First-principles data

| Compound | Symmetry | Functional | Remark | net spin moment [Bohr magnetons per atom] |
|---|---|---|---|---|
| InCrF6 | #148 | r2SCAN+U | the magnetic order is undecided | 0.38 |
| DyRhSi | #62 | DFT-r2SCAN | 4f moments left out | 0.00 |
| Zn3Al2S6 | R3 | DFT-r2SCAN | - | 0.00 |
| Rb2CuSb | #63 | r2SCAN+rVV10 | - | 0.00 |